compound & symmetry & method & result \\
\hline
IrNbB3 & Cmcm & r²SCAN & optical dielectric constant (real part, 633 nm) 3.3; imaginary dielectric function ε2(633 nm) 22 \\
La4NiRu2 & Fdd2 & r²SCAN & ⟨V_Bader⟩(La) 24.0 Å^3; ⟨V_Bader⟩(Ni) 24.9 Å^3; ⟨V_Bader⟩(Ru) 28.9 Å^3 \\
PtBrCl3 & Cc & r2SCAN+rVV10 & effective mass of holes at 9° to the c-axis 2.3 m_e; mh* along b 4.1 m_e; effective mass of holes at 9° to the bc-plane normal 8.6 m_e \\
ZnAuCu6 & P-6m2 & r²SCAN & ħω_p 7.65 eV; r.m.s. Fermi speed 10.1 ×10⁵ m/s; resistivity–mean free path product (ρλ) 8.82 ×10⁻¹⁶ Ω m²; smallest principal plasma frequency 7.45 eV; largest intraband plasma frequency 8.02 eV; electrical resistivity times electron mean free path (ρ·λ) for transport along the best axis 8.34 ×10⁻¹⁶ Ω m² \\